First-principles data

| Formula | Symmetry | System | Functional | Remark | Result |
|---|---|---|---|---|---|
| excess oxygen atom in a-Ru<sub>70</sub>Ta<sub>30</sub> | - | mean over cells, most stable site half filled in equilibrium with ideal triplet O2 gas | r²SCAN | not checked against measurements; a most stable site has a host atom moved to another place, and a lower one may have been missed; a learned potential made the glass | log10 gas pressure (bar, 25 °C) -83.5; log10 gas pressure (bar, 100 °C) -64.9; log10 gas pressure (bar, 400 °C) -31.9 |
| TiN | Fm-3m | vacancies created by randomly removing N atoms, 12% of N sites, equivalent to 5.8 per 100 total lattice sites, no thermal vibrations, isotropic average | r2SCAN + Kubo-Greenwood on PBEsol geometries | not checked against measurements | ρ<sub>0</sub> 78.1 μΩ-cm; specific residual resistivity of the defects ρ<sub>0</sub>/c 14 μΩ cm per % of sites |
| slab model of the tetragonal HfO<sub>2</sub> (110) surface (P42/nmc, free-standing, 6 cation layers) | - | indexing cell: 3.6 × 3.6 × 5.2 Å, adsorbate: O (as peroxide), coverage per face: 2 O per 26 Å² cell | HSE06 on r2SCAN+rVV10 geometries | not checked against measurements | surface energy (mean of both faces, relative to the crystal and free O2 at 0 K) 2.01 J/m^2; ΔE vs. bulk m-phase (P21/c) and free O<sub>2</sub> at 0 K 699.2 meV per cation; bulk energy difference ΔE, parent phase minus monoclinic (P21/c) phase 154.7 meV per cation; abs(E<sub>vac</sub>(top face) − E<sub>vac</sub>(bottom face)) 0.01 eV |
| the aqueous cleavage of the Ga-N bond of Ga(OH)2(H2O)-NHGa(OH)2(H2O) (a cluster model of GaN) by OH⁻ | - | 3 further explicit waters, etchant at 1 mol/L, hydrolysis | ωB97M-V/SMD//B3LYP-D4 | this method missed its lab check; the metal has fewer neighbors than in many solids, so may react far more easily than its film; the metal may hold too few waters; ωB97M-V's barriers on metals are below measured ones; forms with a further bridge, which can be much lower, were left out | gas-phase electronic component of the free-energy barrier at 25 °C 88.4 kJ/mol; solvation contribution to the Gibbs free energy of activation (implicit solvent, 25 °C) -18.3 kJ/mol; contribution of the zero-point energy change to the free energy of activation at 25 °C -7.5 kJ/mol; thermal enthalpy component of the free energy barrier at 25 °C -0.7 kJ/mol; entropy correction (-TΔS) to the Gibbs activation energy at 25 °C 1.3 kJ/mol |
| gaseous Ni(PMe3)⁺ | - | cation of: (trimethylphosphine)nickel | ωB97M-V//ωB97X-D3(BJ) | - | spin multiplicity of the ground state 2 |
| Hf<sub>0.5</sub>Zr<sub>0.5</sub>O<sub>2</sub>:Y (Pca2₁, 6.25% cation-site substitution, 1.56% of O sites vacant for charge balance) | - | (111) film, +2% biaxial strain, one Hf<sub>15</sub>Zr<sub>15</sub>Y<sub>2</sub>O<sub>63</sub> SQS | r2SCAN+rVV10 | - | volume per cation 34.61 Å3; mean displacement of the anions along the polar axis from the cubic fluorite positions 0.249 Å; in-plane film stress, averaged over the two in-plane directions (tensile > 0) 6.3 GPa |
| InGaZnO<sub>4</sub> (amorphous, low density, 4.75 g/cm³) | - | O atom (bonded to 2 In, 1 Ga and 1 Zn; to 1 In, 1 Ga and 1 Zn without the defect; 2.98 Å from the defect) at an O vacancy (charge +2; the missing O was bonded to 1 In and 1 Ga; nearest metals In at 2.4 Å, Ga at 2.5 Å, In at 3.0 Å, Ga at 3.3 Å and Zn at 3.3 Å) | LAK on r2SCAN geometries | such values missed their lab check; a learned potential made the glass; includes a lasting rearrangement of the glass | nuclear quadrupole coupling constant C_Q of ¹⁷O -2.15 MHz |
| elementary reaction COOH* → CO* + OH* on the Sc–Si termination of ScSi(010) (indices for a cell with c < a < b) | - | - | r2SCAN+rVV10//rev-vdW-DF2 | not checked against measurements; the program warned about an electronic state | ΔE of reaction with adsorbates at infinite separation -1.37 eV |
| gas-phase EI fragmentation YFCl<sub>2</sub> + e⁻ → [YCl<sub>2</sub>]⁺ + F + 2e⁻ | - | - | PBE0-D3(BJ)//ωB97X-D3(BJ) | not checked against measurements | thermodynamic threshold (T = 0 K) 13.21 eV |
| formation of Ta(CH<sub>3</sub>)(NH<sub>2</sub>)Cl<sub>2</sub>* and CH<sub>4</sub>* from Ta(CH<sub>3</sub>)<sub>2</sub>(NH<sub>2</sub>)Cl<sub>2</sub>* and H* on the nitrogen-terminated (10-11) facet of ε-TaN | - | - | harmonic transition-state theory on RPBE//rev-vdW-DF2 | - | log10 of the forward rate constant in s⁻¹ at 200 °C, per site at unit coverages -1.9; log10 of the forward rate constant in s⁻¹ at 300 °C, per site at unit coverages 0.8; log10 of the forward rate constant in s⁻¹ at 400 °C, per site at unit coverages 2.7; lg(k<sub>rev</sub>/s⁻¹) at 300 °C, site-normalised, unit coverages -1.5 |
| N<sub>2</sub>H<sub>4</sub> on p(2×1)-O/Mo(110), 0.5 ML O in threefold hollows | - | molecular adsorption, coverage 0.89 nm⁻² | r2SCAN+rVV10 | not checked against measurements | adsorption energy (negative if bound) -1.73 eV |
| substrate-free Hf<sub>0.5</sub>Zr<sub>0.5</sub>O<sub>2</sub> film with a thickness of 5 cation layers, cut parallel to the (111) plane of the polar Pca21 crystal | - | 1 H<sub>2</sub>O adsorbed for every 45 Å² of each face, alternately stacked Hf and Zr planes, polar direction parallel to c | r2SCAN+rVV10 | not checked against measurements | average bond length d<sub>avg</sub> of O coordinated to 2 metal atoms at the surface with negative polarization charge 1.99 Å; Bader charge averaged over O atoms bound to 2 cations on the face with negative polarization charge -1.26 e; average bond length d<sub>avg</sub> of O coordinated to 3 metal atoms at the surface with negative polarization charge 2.13 Å; Bader charge averaged over O atoms bound to 3 cations on the face with negative polarization charge -1.33 e; average bond length d<sub>avg</sub> of O coordinated to 4 metal atoms at the surface with negative polarization charge 2.19 Å; Bader charge averaged over O atoms bound to 4 cations on the face with negative polarization charge -1.33 e |